DFT results

When VFeSb (space group P63/mmc) is calculated with HSE12 (remark: doubtful; without LO-TO splitting), the maximum zone-center phonon frequency (no LO-TO splitting) is 234 cm-1.

When Pb3SnO6 (space group R-3) (at 1.5 GPa) is calculated with DFT (PBEsol) (remark: without LO-TO splitting), the maximum zone-center phonon frequency (no LO-TO splitting) is 651 cm-1.

We ran r2SCAN meta-GGA on L1₁-ordered PtCu (at 3 GPa) (remark: without LO-TO splitting) and found that its maximum zone-center phonon frequency (no LO-TO splitting) is 247 cm-1.

When Sc2RuNi (space group Fm-3m) is calculated with WC (remark: without LO-TO splitting), the maximum zone-center phonon frequency (no LO-TO splitting) is 271 cm-1.